Σ33 (441)[1-10] symmetric tilt grain boundary in CsCl-type IrAl
functional: r²SCAN
minimum Al-Al internuclear distance: 2.50 Å
d_min(Al-Ir): 2.37 Å
minimum Ir-Ir internuclear distance: 2.71 Å

Σ57 (227)[1-10] symmetric tilt grain boundary in fcc Al
functional: r²SCAN
minimum Al-Al internuclear distance: 2.60 Å

Σ21 (4-21)[11-2] symmetric tilt grain boundary in CsCl-type RuAl
functional: r²SCAN
minimum Al-Al internuclear distance: 2.47 Å
d_min(Al-Ru): 2.39 Å
minimum Ru-Ru internuclear distance: 2.34 Å

Σ77 (8-23)[11-2] symmetric tilt grain boundary in CsCl-type NiAl
functional: r²SCAN
minimum Al-Al internuclear distance: 2.68 Å
d_min(Al-Ni): 2.27 Å
minimum Ni-Ni internuclear distance: 2.34 Å